Simulation summary

Within r²SCAN+rVV10//rev-vdW-DF2, the dissociation of adsorbed O3 to adsorbed O2 and O on Ir(111) with 1.9 preadsorbed acetylacetonate ligands per nm² (1.61 nm² cell, acac: acetylacetonate) (remark: the same calculation in rev-vdW-DF2 missed its lab check on clean surfaces' barriers; an adsorbed state may be short-lived; it may split as it lands; no saddle was found on the path) is found to have an energy barrier of the proposed pathway from the adsorbed reactant of 0.00 eV.

the surface reaction MoCl5_ads → MoCl4_ads + Cl_ads on Mo(110) with 10.7 × 10¹⁴ cm⁻² of preadsorbed Si (1.12 nm² cell) was studied in rev-vdW-DF2 (remark: this method missed its lab check on clean surfaces' barriers; an adsorbed state may be short-lived; it may split as it lands; no saddle, as the path falls straight to the products), where its energy barrier of the proposed pathway from the adsorbed reactant equals 0.22 eV.

Within optB88-vdW//rev-vdW-DF2, the reaction Hf(CH3)2(Cp)* → Hf(CH3)2* + (Cp)* on Hf/N-terminated HfN(100) (remark: the same calculation in rev-vdW-DF2 missed its lab check; a much lower path may exist; no saddle, and the path may rise further) is found to have an energy barrier of the proposed pathway from the adsorbed reactant of 1.95 eV.

Within optB88-vdW//rev-vdW-DF2, the reaction TiCpCl3* → TiCpCl2* + Cl* on Si-terminated C54-TiSi2(111) precovered with 8.8 Cl per nm² (1.36 nm² cell) (remark: the same calculation in rev-vdW-DF2 missed its lab check on clean surfaces' barriers; the surface itself rearranges; the layer rearranges into a lower form than its reference; the layer has a lower arrangement that the search missed; counts from the reactant's rearranged layer; the top may be too high, as its layer is in a higher form than the reactant's; the search may have missed a lower arrangement of the layer; may include a further rebuilding of the surface; no saddle, and the path may rise further) is found to have an energy barrier of the proposed pathway from the adsorbed reactant of 2.09 eV.